r2SCAN meta-GGA predicts that interstitial O near the interface of SiO2 with the ±c faces of 4H-SiC (0.7 Å into the amorphous SiO2 from interface 1, the Si face, (0001), of 4H-SiC against SiO2, bonded to 1 C + 1 Si at charge +2, bonded to 1 Si at charge -2) (remark: one site in one model; shallow levels aren't counted) has a thermodynamically stable charge state with EF at the 4H-SiC valence band maximum of 2 e and a most stable charge state when EF lies at the CBM of 4H-SiC of 0.00 e.